Crystal & System & Theory & Remark & Result \\
\hline
a-In–Ga–Zn–O with cation ratio In:Ga:Zn = 4:1:1 & O atom (bonded to 3 In and 1 Zn; 2.80 Å from the defect) at an O vacancy (charge +2; the missing O was bonded to 2 In and 1 Ga; nearest metals Ga at 2.2 Å, In at 2.3 Å, In at 2.4 Å, Zn at 3.0 Å and In at 3.0 Å) & DFT (r2SCAN) & such values missed their lab check; a learned potential made the glass; includes a lasting rearrangement of the glass & quadrupole coupling C_Q of ¹⁷O -2.91 MHz; field-gradient asymmetry η 0.22 \\
amorphous indium gallium oxide with an atomic In:Ga ratio of 1:2 & O atom (bonded to 1 In and 2 Ga; 2.75 Å from the defect) at an O vacancy holding one H (charge +1; as H on metal; the missing O was bonded to 3 Ga; nearest metals Ga at 1.7 Å, Ga at 1.9 Å, Ga at 2.2 Å, In at 3.2 Å and Ga at 3.7 Å) & LAK on r2SCAN geometries & such values missed their lab check; a learned potential made the glass; includes a lasting rearrangement of the glass & quadrupole coupling C_Q of ¹⁷O 4.75 MHz \\
a-In–Ga–Zn–O with cation ratio In:Ga:Zn = 2:3:1 & O atom (bonded to 1 In and 2 Ga; 3.10 Å from the defect) at interstitial H (charge -1; as a hydroxyl; nearest metals In at 2.3 Å, Ga at 2.5 Å, Ga at 2.6 Å, Ga at 2.7 Å and Zn at 3.0 Å) & HSE06 on r2SCAN geometries & such values missed their lab check; a learned potential made the glass; metals trap two of the electrons, and in HSE06 such forms are almost never as stable as charge +1; includes a lasting rearrangement of the glass & quadrupole coupling C_Q of ¹⁷O 5.94 MHz \\
a-InGaZnO4 (low density, 5.24 g/cc) & O atom (of a hydroxyl; neighbours Zn at 2.00 Å (which has 3 O), In at 2.14 Å (5 O); H at 0.963 Å; 0.96 Å from the defect) at interstitial H (charge -1; as a hydroxyl; nearest metals Zn at 2.6 Å, In at 2.7 Å, Ga at 3.4 Å, Ga at 3.5 Å and Zn at 3.6 Å) & DFT (r2SCAN) & such values missed their lab check; a learned potential made the glass; metals trap two of the electrons, and in HSE06 such forms are almost never as stable as charge +1; includes a lasting rearrangement of the glass & quadrupole coupling C_Q of ¹⁷O -6.91 MHz; field-gradient asymmetry η 0.68 \\